Simulation summary

Crystal & Symmetry & System & Functional & Remark & Electron affinity [eV] & measured \\
\hline
(012) C$_4$H$_8$Li$_2$O$_8$ surface & P$\bar{1}$ & CHO$_2$-terminated, with LiC$_2$H$_3$O beneath, from the bulk band edges & r2SCAN+rVV10 & - & 2.15 & - \\
(0001) magnesium antimonide surface & P$\bar{3}$m1 & terminated by half a plane of Mg, with Sb beneath, from the bulk band edges & r2SCAN+rVV10 & - & 3.16 & Mg3Sb2 (P-3m1): electron affinity 3 eV \\
(001) BaCoF$_5$ surface & P2$_1$2$_1$2$_1$ & terminated by 2 F, with BaF beneath, from the bulk band edges & r2SCAN+U & - & 4.66 & - \\
(10$\bar{1}$0) wurtzite magnesium telluride surface & - & MgTe-terminated, with MgTe beneath, from the bulk band edges & DFT-HSE06 & - & 3.05 & - \\
(100) phospham surface & P2$_1$2$_1$2$_1$ & terminated by H (out of NH), with N, N (out of NH) and P beneath, from the bulk band edges & DFT-HSE06 & - & -0.81 & - \\
C28H28Cu2I2N6S2 & P-1 & (001) surface, ending in 2 H (out of CH2) over half a plane of H, N, C, C, C, S (out of HS) and CH, from the bulk band edges & r2SCAN+rVV10 & - & 2.87 & - \\
Gd(NO3)(OH)2 & P21 & (100) surface, ending in 2 O over H, from the bulk band edges & DFT-HSE06 & - & 2.99 & - \\
WMoF6 & R-3 & (0001) surface, ending in half a plane of Mo over 3 F, from the bulk band edges & r2SCAN+U & - & 2.81 & - \\
Y-211 (Y211) & - & (001) surface, Cu-terminated, with 2 O beneath, from the bulk band edges & DFT-r2SCAN & - & 2.72 & - \\
(101) BiGa$_2$S$_4$ surface & P4/nnc & terminated by half a plane of S, with half a plane of Ga, half a plane of S, S, Ga, S and Bi beneath, from the bulk band edges & DFT-r2SCAN & - & 3.69 & - \\
(11$\bar{1}$) M'-type yttrium tantalate surface & - & O-terminated, with 2 O beneath, from the bulk band edges & DFT-r2SCAN & - & 2.92 & - \\
Cs3SmP2S8 & P21/c & (101) surface, ending in Cs (out of CsS) over half a plane of S, S, S (out of CsS), S (out of CsS), 2 P (out of CsP2S), CsS (out of CsP2S), Cs (out of CsS), Sm, 2 S, Cs (out of CsS), 2 S, half a plane of S, S, S (out of CsS) and 2 S, from the bulk band edges & r2SCAN+rVV10 & 4f levels left out & 2.16 & - \\